Calculations on Bi2TaNbO8 [C2] with DFT (PBEsol) yield a static permittivity of 48.

With vdW-DF-cx, we obtain for NaLiBF5 [C2/c, monoclinic] a volume of 12 Å³ per atom.